aqueous-phase [Ce(H₂O)₈]3+, square antiprismatic, doublet by B3LYP-D4/C-PCM with 12 explicit outer waters => average Ce–O distance to the coordinated water molecules 2.579 Å, mean number of hydrogen bonds accepted from the solute by outer-shell water molecules 15, ⟨nHB⟩ accepted from outer-shell waters 4